1. CaZrAu2Ga2 (P-6m2): r2SCAN density 9.09 g/cc, decomposition energy (negative if stable) -25 meV per atom, cohesive energy (E_coh) 4.12 eV/atom, N(EF) 0.23 per eV per atom
2. ZrMoGe (Pnma): r2SCAN specific surface energy of the easiest face in its most favourable termination 1.90 J/m², electron work function for the energetically most favorable surface orientation and termination 4.19 eV